Formula; Symmetry; Case; Theory; Result
Co₂Ni₃Si₁₀; I4/mmm; biaxially strained by -4.5% in the (001) plane; PET-OMat-S (machine-learned potential); "E(ε) − E(0) 29.62 meV/atom; half-trace of the in-plane stress tensor (compression negative) -8.624 GPa"
Cu₂TaZr; P4mm; biaxially strained by +3% in the (001) plane; EAM (force field); "E(ε) − E(0) 9.682 meV/atom; half-trace of the in-plane stress tensor (compression negative) 3.638 GPa"
ordered Sc₀.₅In₀.₅N; R-3m; biaxially strained by -1% in the (0001) plane; PBE; "E(ε) − E(0) 3.255 meV/atom; half-trace of the in-plane stress tensor (compression negative) -4.303 GPa"
Fe2Pt3Pd3; P4mm; +2.4% biaxial strain in the (001) plane; EAM (force field); "E(ε) − E(0) 9.872 meV/atom; half-trace of the in-plane stress tensor (compression negative) 4.505 GPa"
Hf2ZrTiS8; P2/m; +4.5% uniaxial strain along [010]; r2SCAN+rVV10; "E(ε) − E(0) 17.85 meV/atom; σ_uniaxial (tensile > 0) 5.668 GPa"
TiW₄; Fmmm; (001) biaxial strain, ε∥ = +1.6%, ε⊥ = 0; EAM (force field); "E(ε) − E(0) 14.67 meV/atom; half-trace of the in-plane stress tensor (compression negative) 8.681 GPa"
ordered Ge₀.₅Si₂.₅N₄; Pm; biaxially strained by -1.2% in the (001) plane; MACE-MPA-0+D3(BJ) (machine-learned potential); "E(ε) − E(0) 4.403 meV/atom; half-trace of the in-plane stress tensor (compression negative) -5.564 GPa"
K₂MnS₂; Ibam; under uniaxial strain of -0.8% in the [100] direction; MACE-MPA-0+D3(BJ) (machine-learned potential); "E(ε) − E(0) 0.104 meV/atom; σ_uniaxial (tensile > 0) -0.159 GPa"
AlAuB₇Ru₃; Pm; biaxially strained by +1% in the (001) plane; PET-MAD-S 1.6 (machine-learned potential); "E(ε) − E(0) 2.666 meV/atom; half-trace of the in-plane stress tensor (compression negative) 1.735 GPa"
hollandite Ir₄KO₈; I4/m; under uniaxial strain of -1% in the [001] direction; PBE; "E(ε) − E(0) 1.336 meV/atom; σ_uniaxial (tensile > 0) -3.231 GPa"
tausonite (O₃SrTi); -; (001) biaxial strain, ε∥ = +1%, ε⊥ = 0; rigid-ion Morse (force field); "E(ε) − E(0) 2.765 meV/atom; half-trace of the in-plane stress tensor (compression negative) 3.572 GPa"
Zn8S7Se; P3m1; +1.5% biaxial strain in the (0001) plane, other dimensions held; PBE; "E(ε) − E(0) 3.895 meV/atom; half-trace of the in-plane stress tensor (compression negative) 2.329 GPa"
Ba₂CaMoO₆; Fm-3m; biaxially strained by +3% in the (001) plane; PET-OMat-S (machine-learned potential); "E(ε) − E(0) 17.94 meV/atom; half-trace of the in-plane stress tensor (compression negative) 5.881 GPa"
ordered ZnS₀.₅Se₀.₅; P3m1; under uniaxial strain of +2% in the [11-20] direction; Stillinger-Weber (force field); "E(ε) − E(0) 2.197 meV/atom; σ_uniaxial (tensile > 0) 1.673 GPa"
Cd4SSeTe2; Pm; +1% uniaxial strain along [010]; PBE; "E(ε) − E(0) 0.342 meV/atom; σ_uniaxial (tensile > 0) 0.393 GPa"
CdHg₃SeTe₄Zn; Cm; biaxially strained by +1.6% in the (010) plane; Stillinger-Weber (force field); "E(ε) − E(0) 3.736 meV/atom; half-trace of the in-plane stress tensor (compression negative) 1.174 GPa"